Calculated properties

Sb4Te3 in P-3m1, no. 164 was studied in r2SCAN+rVV10, where its calculated density equals 6.08 g/cc, its decomposition energy (negative if stable) equals 23 meV atom⁻¹, its cohesive energy of the solid equals 2.72 eV/atom and its total DOS at the Fermi energy equals 0.01 per eV per atom.
Within PBEsol, Nd2BiO2 in I4/mmm is found to have a formation energy per atom of -2.61 eV/atom.
The (0001) surface plane of ThTeS in R3m, no. 160 was studied in r2SCAN+rVV10 (remark: may be polar), where its surface energy σ equals 0.45 J m⁻².
Zr2NTe2 in P-3m1, no. 164 was studied in r2SCAN, for the best-conducting or the mean polarisation (remark: above a zero of ε1 at 2.32 eV that is too damped to count), where its lowest plasmon energy for the most conductive or the average polarisation equals 17.59 eV.